Computed values

gaseous InCl2(NEt2) (name: dichloro(diethylamido)indium) was studied in binary-encounter-Bethe (BEB) theory on Hartree-Fock orbitals with an ωB97M-V threshold (remark: not checked against measurements), where its total electron impact ionisation cross-section at 70 eV equals 22.1 Å², its total electron impact ionisation cross-section at 100 eV equals 21.6 Å², its total electron impact ionisation cross-section at 200 eV equals 17.3 Å², its total electron impact ionisation cross-section at 500 eV equals 10.3 Å² and its total electron impact ionisation cross-section at 1000 eV equals 6.30 Å².
gaseous SiH2(NCO) (name: dihydrido(isocyanato)silicon) was studied in binary-encounter-Bethe (BEB) theory on Hartree-Fock orbitals with an ωB97M-V threshold (remark: not checked against measurements), where its total electron impact ionisation cross-section at 70 eV equals 7.73 Å², its total electron impact ionisation cross-section at 100 eV equals 7.62 Å², its total electron impact ionisation cross-section at 200 eV equals 6.16 Å², its total electron impact ionisation cross-section at 500 eV equals 3.67 Å² and its total electron impact ionisation cross-section at 1000 eV equals 2.24 Å².
gaseous [AlI3]2 (name: aluminium triiodide dimer) was studied in binary-encounter-Bethe (BEB) theory on Hartree-Fock orbitals with an ωB97M-V threshold (remark: not checked against measurements), where its total electron impact ionisation cross-section at 70 eV equals 33.8 Å², its total electron impact ionisation cross-section at 100 eV equals 30.7 Å², its total electron impact ionisation cross-section at 200 eV equals 22.2 Å², its total electron impact ionisation cross-section at 500 eV equals 12.1 Å² and its total electron impact ionisation cross-section at 1000 eV equals 7.09 Å².
Within binary-encounter-Bethe (BEB) theory on Hartree-Fock orbitals with an ωB97M-V threshold, gaseous GaCl2(OH2) (name: aquadichlorogallium) (remark: not checked against measurements) is found to have a total electron impact ionisation cross-section at 70 eV of 11.3 Å², a total electron impact ionisation cross-section at 100 eV of 11.0 Å², a total electron impact ionisation cross-section at 200 eV of 8.83 Å², a total electron impact ionisation cross-section at 500 eV of 5.35 Å² and a total electron impact ionisation cross-section at 1000 eV of 3.32 Å².